Q: What does r²SCAN+U, quasi-harmonic to first order give for BaMn2O4 in Pbcn?
A: The mean linear thermal expansion at 300 K by r2SCAN+U is 11.2 10⁻⁶/K, the mean linear thermal expansion from 300 to 1000 K by r2SCAN+U is 12.4 10⁻⁶/K, the mean Grüneisen parameter at 300 K by r2SCAN+U is 1.26 and the thermal pressure coefficient at 300 K by r2SCAN+U is 2.88 MPa/K.

Task: estimate the r²SCAN+U, quasi-harmonic to first order result for Mg3NiO4 in Pm-3m.
Answer: mean linear thermal expansion at 300 K by r2SCAN+U 10.4 10⁻⁶/K, mean linear thermal expansion from 300 to 1000 K by r2SCAN+U 12.5 10⁻⁶/K, mean Grüneisen parameter at 300 K by r2SCAN+U 1.58 and thermal pressure coefficient at 300 K by r2SCAN+U 5.33 MPa/K

Task: estimate the r²SCAN+U, quasi-harmonic to first order result for orthorhombic perovskite CaCrO3.
Answer: mean linear thermal expansion at 300 K by r2SCAN+U 9.4 10⁻⁶/K, mean linear thermal expansion from 300 to 1000 K by r2SCAN+U 11.1 10⁻⁶/K, mean Grüneisen parameter at 300 K by r2SCAN+U 1.758 and thermal pressure coefficient at 300 K by r2SCAN+U 5.34 MPa/K

Task: estimate the r²SCAN+U, quasi-harmonic to first order result for Ba4Cu2O7 in P2_1/c.
Answer: mean linear thermal expansion at 300 K by r2SCAN+U 13.1 10⁻⁶/K, mean linear thermal expansion from 300 to 1000 K by r2SCAN+U 14.2 10⁻⁶/K, mean Grüneisen parameter at 300 K by r2SCAN+U 1.54 and thermal pressure coefficient at 300 K by r2SCAN+U 3.39 MPa/K